When pyrite-type lead(IV) oxide is calculated with r2SCAN, the formation energy from the elements is -0.9 eV atom⁻¹. As measured, PbO2 (plattnerite, P42/mnm) has a formation enthalpy of -277.4 kJ/mol (298.15 K).
We ran r2SCAN on YH<sub>3</sub> (yttrium trihydride) (Pm-3n, #223) and found that its formation energy from the elements is -0.6 eV atom⁻¹. In the lab, YH3 (hexagonal, P-3c1) shows a formation enthalpy of -265.7 kJ/mol (298 K).
We ran r2SCAN on BeCO<sub>3</sub> (beryllium carbonate) (C222<sub>1</sub>, #20) and found that its formation energy from the elements is -2.0 eV atom⁻¹. Measurements on BeCO3 (phase not stated) find a formation enthalpy of -245 kcal/mol (298.15 K).
We ran r2SCAN+U on spinel tricobalt tetraoxide and found that its formation energy from the elements is -1.3 eV atom⁻¹. Experimentally, it has a formation enthalpy of -891 kJ/mol (298 K).
When Ag<sub>3</sub>O (P6<sub>3</sub>/mcm, #193) is calculated with r2SCAN, the formation energy from the elements is 0.1 eV atom⁻¹.
When CaGaAl (P-6m2) is calculated with PBEsol, the formation energy from the elements is -0.4 eV atom⁻¹.
When SrNiO<sub>2</sub> (Fd-3m, #227) is calculated with r2SCAN+U, the formation energy from the elements is -2.0 eV atom⁻¹.
We ran r2SCAN on ordered Mg<sub>0.5</sub>Cd<sub>0.5</sub>O (Pna2<sub>1</sub>, #33) and found that its formation energy from the elements is -2.0 eV atom⁻¹.